Simulation summary

Within ωB97M-V/C-PCM//B3LYP-D4, the splitting of the Si–O linkage of Si(NH2)2(OH)-OSiH3 (a molecular model of silicon oxynitride) by HF acting with the H3O⁺ cation in aqueous media (with 3 extra water molecules treated explicitly, 1 mol L⁻¹ preassembled etchant, via an associative pathway) (remark: this method missed its lab check) is found to have a Gibbs energy of the reactant complex relative to the separated reactants (25 °C) of -31.8 kJ/mol, a Gibbs energy of the first transition state relative to the separated reactants (Si-F forms and 2 H transfers, 25 °C) of -16.9 kJ/mol, a Gibbs energy of the first intermediate relative to the separated reactants (adduct, 25 °C) of -70.2 kJ/mol, a Gibbs energy of the second transition state relative to the separated reactants (2 H transfers, 25 °C) of -63.9 kJ/mol, a Gibbs energy of the second intermediate relative to the separated reactants (adduct, 25 °C) of -119.9 kJ/mol and a Gibbs energy of the third transition state relative to the separated reactants (Si-O forms, 25 °C) of -94.9 kJ/mol. the aqueous-phase reaction of the HF2⁻ anion with the cyclic silicon nitride cluster Si(OH)2NH(SiH2NH)3 that breaks the Si–N bond of Si(OH)2-NH (plus 3 explicit H2O, etchant conc. 1 M, proceeding associatively) was studied in LC-ωPBE-D3(BJ)/SMD//B3LYP-D4 (remark: this method missed its lab check), where its Gibbs energy of the reactant complex relative to the separated reactants (25 °C) equals 19.0 kJ/mol, its Gibbs energy of the first transition state relative to the separated reactants (Si-F forms, 25 °C) equals 48.1 kJ/mol, its Gibbs energy of the first intermediate relative to the separated reactants (adduct, 25 °C) equals 35.5 kJ/mol, its Gibbs energy of the second transition state relative to the separated reactants (2 H transfers, 25 °C) equals 59.1 kJ/mol, its Gibbs energy of the second intermediate relative to the separated reactants (adduct, 25 °C) equals 16.1 kJ/mol and its Gibbs energy of the third intermediate relative to the separated reactants (adduct, 25 °C) equals 26.1 kJ/mol. aqueous-phase rupture of the Si–O linkage by the OH⁻ ion in tin silicate modeled as the cluster Si(OH)3-OSn(OH)3 (plus 3 explicit H2O, etchant conc. 1 M, proceeding associatively) was studied in r2SCAN-D4/SMD//B3LYP-D4 (remark: this method missed its lab check; includes the metal's uptake of water; the metal may hold too few waters; forms with a further bridge, which can be much lower, were left out), where its Gibbs energy of the reactant complex relative to the separated reactants (25 °C) equals -91.4 kJ/mol, its Gibbs energy of the first transition state relative to the separated reactants (Si-O forms and 2 H transfers, 25 °C) equals -3.6 kJ/mol, its Gibbs energy of the intermediate relative to the separated reactants (adduct, 25 °C) equals -39.4 kJ/mol, its Gibbs energy of the second transition state relative to the separated reactants (Si-O breaks, 25 °C) equals -35.4 kJ/mol and its Gibbs energy of the product complex relative to the separated reactants (25 °C) equals -88.1 kJ/mol. the rupture of the Si–N linkage of Si(NHSiH3)2F-NHSiH3, a molecular model of silicon nitride, by F⁻ together with NH4⁺ in aqueous medium (with 3 extra water molecules treated explicitly, 1 mol L⁻¹ preassembled etchant, via an associative pathway) was studied in PBE0-D3(BJ)/SMD//B3LYP-D4 (remark: this method missed its lab check), where its Gibbs energy of the reactant complex relative to the separated reactants (25 °C) equals 21.3 kJ/mol, its Gibbs energy of the first transition state relative to the separated reactants (Si-F forms, 25 °C) equals 48.0 kJ/mol, its Gibbs energy of the first intermediate relative to the separated reactants (adduct, 25 °C) equals 12.7 kJ/mol, its Gibbs energy of the second transition state relative to the separated reactants (H transfer, 25 °C) equals 26.6 kJ/mol, its Gibbs energy of the second intermediate relative to the separated reactants (adduct, 25 °C) equals 25.4 kJ/mol and its Gibbs energy of the third transition state relative to the separated reactants (Si-N breaks, 25 °C) equals 44.3 kJ/mol. aqueous-phase scission of the silicon–oxygen bond in Si(OH)2F-OSiH3 (a molecular model for SiO2) by the OH⁻ ion (plus 3 explicit H2O, etchant conc. 1 M, proceeding associatively) was studied in LC-ωPBE-D3(BJ)/SMD//B3LYP-D4 (remark: this method missed its lab check), where its Gibbs energy of the reactant complex relative to the separated reactants (25 °C) equals -22.3 kJ/mol, its Gibbs energy of the first transition state relative to the separated reactants (Si-O forms and 2 H transfers, 25 °C) equals 32.9 kJ/mol, its Gibbs energy of the intermediate relative to the separated reactants (adduct, 25 °C) equals -24.2 kJ/mol, its Gibbs energy of the second transition state relative to the separated reactants (Si-O breaks, 25 °C) equals 12.6 kJ/mol and its Gibbs energy of the product complex relative to the separated reactants (25 °C) equals -18.7 kJ/mol. the cleavage of the Si–F bond in Si(OH)3-F by aqueous NH3 (plus 3 explicit H2O, etchant conc. 1 M, proceeding associatively) was studied in PBE0-D3(BJ)/SMD//B3LYP-D4 (remark: this method missed its lab check), where its Gibbs energy of the reactant complex relative to the separated reactants (25 °C) equals 8.3 kJ/mol, its Gibbs energy of the first transition state relative to the separated reactants (Si-N forms, 25 °C) equals 39.9 kJ/mol, its Gibbs energy of the intermediate relative to the separated reactants (adduct, 25 °C) equals 17.7 kJ/mol, its Gibbs energy of the second transition state relative to the separated reactants (Si-F breaks, 25 °C) equals 69.4 kJ/mol and its Gibbs energy of the product complex relative to the separated reactants (25 °C) equals 55.9 kJ/mol. Within LC-ωPBE-D3(BJ)/SMD//B3LYP-D4, the aqueous cleavage of the Si-O bond of Si(CH(CH3)2)(OH)2-OSiH3 (a cluster model of a low-k film or a silane's monolayer) by water (helped by H3PO4) (plus 3 explicit H2O, etchant conc. 1 M, proceeding associatively) (remark: this method missed its lab check) is found to have a Gibbs energy of the reactant complex relative to the separated reactants (25 °C) of 11.7 kJ/mol, a Gibbs energy of the first transition state relative to the separated reactants (Si-O forms and H transfer, 25 °C) of 99.5 kJ/mol, a Gibbs energy of the intermediate relative to the separated reactants (adduct, 25 °C) of 97.6 kJ/mol and a Gibbs energy of the product complex relative to the separated reactants (25 °C) of 48.8 kJ/mol. the aqueous cleavage of the In-O bond of In(OH)2(H2O)-OIn(OH)2(H2O) (a cluster model of In2O3) by H2PO4⁻ (3 further explicit waters, etchant at 1 mol/L, a path on which the metal first binds the new group) was studied in r2SCAN-D4/SMD//B3LYP-D4 (remark: this method missed its lab check; includes the metal's uptake of water; the metal may hold too few waters; forms with a further bridge, which can be much lower, were left out), where its Gibbs energy of the reactant complex relative to the separated reactants (25 °C) equals -52.0 kJ/mol, its Gibbs energy of the first transition state relative to the separated reactants (In-O forms, 25 °C) equals -43.5 kJ/mol, its Gibbs energy of the first intermediate relative to the separated reactants (with the bond whole and a new group other than water on the metal, 25 °C) equals -98.4 kJ/mol, its Gibbs energy of the second transition state relative to the separated reactants (In-O forms and H transfer, 25 °C) equals -102.3 kJ/mol, its Gibbs energy of the second intermediate relative to the separated reactants (with the bond whole and a new group other than water on the metal, 25 °C) equals -102.6 kJ/mol and its Gibbs energy of the third transition state relative to the separated reactants (In-O breaks, 25 °C) equals -56.7 kJ/mol. Within LC-ωPBE-D3(BJ)/SMD//B3LYP-D4, H2PO4⁻-induced Si–O bond scission in Si(CH3)3–OSiH3 (low-k OSG cluster model) in aqueous solution (1 M etchant, +3 explicit H2O, direct reaction, no adduct formed) (remark: this method missed its lab check) is found to have a Gibbs energy of the reactant complex relative to the separated reactants (25 °C) of 17.4 kJ/mol, a Gibbs energy of the transition state relative to the separated reactants (Si-O forms and Si-O breaks, 25 °C) of 119.5 kJ/mol and a Gibbs energy of the product complex relative to the separated reactants (25 °C) of 10.1 kJ/mol. Within ωB97M-V/SMD//B3LYP-D4, the aqueous cleavage of the Si-O bond of SiF2-O in the ring SiF2O(SiH2O)4 (a cluster model of SiO2) by acid hydrolysis with H3O⁺ (plus 3 explicit H2O, etchant conc. 1 M, proceeding associatively) (remark: this method missed its lab check; probably too high, as the hydronium must stay beside the bond) is found to have a Gibbs energy of the reactant complex relative to the separated reactants (25 °C) of 39.5 kJ/mol, a Gibbs energy of the first transition state relative to the separated reactants (Si-O forms, 25 °C) of 67.5 kJ/mol, a Gibbs energy of the first intermediate relative to the separated reactants (adduct, 25 °C) of 58.2 kJ/mol, a Gibbs energy of the second transition state relative to the separated reactants (H transfer, 25 °C) of 75.4 kJ/mol, a Gibbs energy of the second intermediate relative to the separated reactants (adduct, 25 °C) of 74.5 kJ/mol and a Gibbs energy of the third transition state relative to the separated reactants (H transfer, 25 °C) of 77.9 kJ/mol. the aqueous cleavage of the Mo-O bond of MoO2(OH)-OMoO2OH (a cluster model of MoO3) by HF2⁻ with NH4⁺ (3 further explicit waters, etchant at 1 mol/L, its parts already together, a path on which the metal first binds the new group) was studied in r2SCAN-D4/SMD//B3LYP-D4 (remark: this method missed its lab check; includes the metal's uptake of water; the metal may hold too few waters; forms with a further bridge, which can be much lower, were left out), where its Gibbs energy of the reactant complex relative to the separated reactants (25 °C) equals -22.7 kJ/mol, its Gibbs energy of the first transition state relative to the separated reactants (Mo-F forms and H transfer, 25 °C) equals -2.9 kJ/mol, its Gibbs energy of the intermediate relative to the separated reactants (with the bond whole and a new group other than water on the metal, 25 °C) equals -25.8 kJ/mol and its Gibbs energy of the product complex relative to the separated reactants (25 °C) equals -10.5 kJ/mol. aqueous-phase scission of the silicon–oxygen bond in Si(OH)2F-OSi(OH)3 (a molecular model for SiO2) by the H2PO4⁻ ion (plus 3 explicit H2O, etchant conc. 1 M, proceeding associatively) was studied in PBE0-D3(BJ)/SMD//B3LYP-D4 (remark: this method missed its lab check), where its Gibbs energy of the reactant complex relative to the separated reactants (25 °C) equals -26.9 kJ/mol, its Gibbs energy of the first transition state relative to the separated reactants (Si-O forms, 25 °C) equals 9.1 kJ/mol, its Gibbs energy of the intermediate relative to the separated reactants (adduct, 25 °C) equals 0.1 kJ/mol, its Gibbs energy of the second transition state relative to the separated reactants (Si-O breaks and H transfer, 25 °C) equals 29.2 kJ/mol and its Gibbs energy of the product complex relative to the separated reactants (25 °C) equals -4.9 kJ/mol.